Computed values

clean InN(0001)-2×2 with In adatoms, reaction Si2H6(g) → SiH3* + SiH3* (dissociative adsorption; SiH3 goes to the In adatom and SiH3 to the In rest atom) at an adatom and the nearest rest atom (bare In and bare In), 1.30 nm² cell by r2SCAN+rVV10 (remark: its electronic state is in doubt) → newly formed Si-In bond length in the product (shorter of two) 2.58 Å, bond length d_Si–In in the reaction product (longer of two new bonds) 2.62 Å